First-principles data

compound, case, functional, remark, formation energy of the +1 charge state [eV], formation energy of the 0 charge state [eV]
interstitial H close to the interfaces between SiO2 and both polar basal faces of 4H-SiC (model 3), "2.3 Å into the 4H-SiC from interface 2, the C face, (000-1), of 4H-SiC against SiO2, bonded to 1 C at charge +1, bonded to 3 Si at charge -1, Fermi level at the VBM of 4H-SiC, against H2 molecules", r2SCAN, one site in one model; not checked against measurements, 0.43, 2.71